Computed values

Calculations on a heavily arsenic-doped silicon layer (5×10²⁰ cm⁻³, starting thickness 35 nm) on indium-doped material (1×10¹⁷ cm⁻³) after a 0.02 s hold at 1235 °C with VASP (r²SCAN) with the Fermi model yield a dopant drive-in distance of 9.32 nm, a Rs of 175 Ω/sq, a slope of the dopant profile at the junction of 1.01 nm/decade and an activated dopant concentration at the surface of 18.4 10¹⁹ cm⁻³.
Calculations on Si:P (20 nm, 7.5×10²⁰ cm⁻³) on Si:B (1×10¹⁸ cm⁻³) annealed for 0.0054 s at 1250 °C with 0.5× interstitials with VASP (r²SCAN) with the Fermi model yield a dopant drive-in distance of 13.3 nm, a Rs of 195 Ω/sq, a slope of the dopant profile at the junction of 1.18 nm/decade and an activated dopant concentration at the surface of 31.6 10¹⁹ cm⁻³.